[rev-vdW-DF2 on r²SCAN+rVV10 geometries] single N2 molecule on suspended graphene with a two-atom vacancy surrounded by 4 N dopants substituting the rim carbons (remark: r2SCAN+rVV10 missed its lab check on the few such cases measured; one such state, which may not be the lowest): reaction energy for dissociative chemisorption from the gas phase = 4.35 eV
[rev-vdW-DF2 on r²SCAN+rVV10 geometries] one Ne atom on free-standing monolayer 1H-MoS2 with a vacancy of one Mo and three of its S neighbours (cut from the upper face) (remark: r2SCAN+rVV10 missed its lab check on the few such cases measured; the defect has reconstructed, with an atom moved to another site; partly strain, at r2SCAN+rVV10's lattice constant): saddle-point energy for passage through the sheet, referenced to the gas phase = 2.76 eV, penetration barrier from the upper-side physisorption minimum = 2.81 eV